Simulation summary

WZrN2 (Pmma); LDA; electronic density of states near the Fermi level (within about 0.2 eV): 0.297 states/eV per atom
Ni2GaAs (Pmc21); vdW-DF-C09; electronic density of states near the Fermi level (within about 0.2 eV): 0.379 states/eV per atom
ordered Sn0.3Ge0.4Si0.3 (Cm); PET-MAD-S 1.6 (machine-learned potential); V/N: 25.5 A^3/atom
CdZn5STe5 (P3m1); PBEsol; V/N: 27.4 A^3/atom
Ni3Cu3Al2 (R-3m); PBE; electronic density of states near the Fermi level (within about 0.2 eV): 0.508 states/eV per atom
ordered GaP0.5As0.5 (P3m1); PBEsol; bulk elastic modulus: 77 GPa
cubic SrSnO3, at 4 GPa; r²SCAN+SOC; conduction-band effective mass: 0.24 m0
L12 LuAl3 (Pm-3m); PBEsol; electronic density of states near the Fermi level (within about 0.2 eV): 0.343 states/eV per atom